Crystal & Space group & Theory & Remark & Energy of mixing from GaO and AlO in the Immm structure [meV/atom] \\
\hline
monoclinic AlGa3O4 & C2 & r2SCANh & doubtful: it includes the strain energy of another functional's geometry & -29.18 \\
orthorhombic AlGaO2 & Imm2 & MACE-MPA-0 (machine-learned potential) & doubtful: it relaxed to a cell whose proportions differ from the given one's by over 8% & -39.82 \\